According to DFT (r2SCAN), Zn substituting for Ru at the Σ5 (310)[001] symmetric tilt grain boundary in CsCl-type RuAl (most stable site, one solute atom per 0.84 nm²) has a nearest Al neighbour distance from the Zn solute of 2.41 angstrom, a nearest Ru neighbour distance from the Zn solute of 2.50 angstrom, a Zn solute charge from Bader analysis of 0.00 e and a Zn solute Voronoi volume of 16.0 Å^3.

According to DFT (r2SCAN), Zn_Al at the Σ5 (210)[001] STGB in L1₂ Al$_3$Sc (solute at its minimum-energy site, area per solute 1.12 nm²) has a nearest Al neighbour distance from the Zn solute of 2.51 angstrom, a nearest Sc neighbour distance from the Zn solute of 2.85 angstrom, a Zn solute charge from Bader analysis of -1.40 e and a Zn solute Voronoi volume of 16.6 Å^3.